Simulation summary

We ran r2SCAN meta-GGA on a Ga atom (bonded to 4 O; 2.89 Å from the defect) at an O vacancy holding one H (charge +1; as H on metal; the missing O was bonded to 1 In, 1 Ga and 1 Zn; nearest metals Zn at 1.9 Å, In at 2.2 Å, Zn at 2.7 Å, Ga at 2.9 Å and In at 3.2 Å) in low-density amorphous structure of InGaZnO4 at 5.24 grams per cubic centimetre (remark: such values missed their lab check; a learned potential made the glass) and found that its quadrupole coupling C_Q of ⁷¹Ga is 26.6 MHz and its field-gradient asymmetry η is 0.53.
We ran ωB97M-V//r2SCAN+rVV10 on the reaction O-H* + HfCp2Cl2 → O-Hf(C5H5)2Cl* + HCl (HfCp2Cl2 = dichlorobis(cyclopentadienyl)hafnium) at a full inhibitor layer of butanethiol (bound by BuSH + OH* → C4H9S* + H2O; 3.3 per nm²) on amorphous HfO2 with 6.7 OH per nm² (1.19 nm² cell) (remark: not checked against measurements; a surface atom is drawn up, over an unknown barrier; one patch of a glass that a learned potential made) and found that its reaction energy (from the separated reactants to the separated products) is 1.22 eV.
When intact adsorbed EtOH on (2×2)-O_hcp/Ru(0001) at θ_O = 0.25 (at a coverage of 0.99/nm²) is calculated with r2SCAN on r2SCAN+rVV10 geometries, the work function with the adsorbate is 4.29 eV.
When the reaction PH2(tBu) → C4H10P* + H* (by P-H scission, with the H going to the surface's O, opening one of the surface's Si-O bonds; PH2(tBu) = (tert-butyl)phosphine) on methylated amorphous SiO2 (a model of SiOCH), with 2.8 Si-CH3 and 1.4 OH per nm² (1.45 nm² cell, gas at 10 Pa) is calculated with transition-state theory on rev-vdW-DF2//r2SCAN+rVV10 (remark: this method missed its lab check on sticking probabilities; one patch of a glass that a learned potential made; the slab may have a lower form; with estimated vibrations), the log10 of the rate constant of the reaction from the adsorbed state in s⁻¹ (250 °C) is -16.3.
When a surface Mo atom (bonded to 10 Mo, and to Cl of the adsorbate; level with the adsorbate-free surface's top heavy atom; one of 3 alike) beside adsorbed atomic Cl on clean Mo(110) surface (at a coverage of 0.89/nm²) is calculated with r2SCAN ΔSCF on r2SCAN+rVV10 geometries, the core-level Mo 3d5/2 binding energy (from the Fermi level, calibrated to one measured line) is 227.74 eV, the core-level Mo 3d5/2 binding-energy shift (relative to the substrate's own line) is -0.15 eV, the initial-state part of the Mo 3d5/2 shift (relative to the substrate's own line) is 0.02 eV and the final-state (screening) part of the Mo 3d5/2 shift (relative to the substrate's own line) is -0.17 eV.